Calculated properties

PBEsol run on wurtzite GaN in P63mc, La on Ga's site, charge +1, 1 unpaired electron (remark: rough, as its electronic state depends on the k-points; sensitive to a small gap between the defect's levels) finished: on-site IFC of La (softest axis) = 14.6 eV/Å², intermediate principal on-site spring constant k_mid of lanthanum = 14.7 eV/Å², La self-force constant along the stiffest principal axis = 18.4 eV/Å²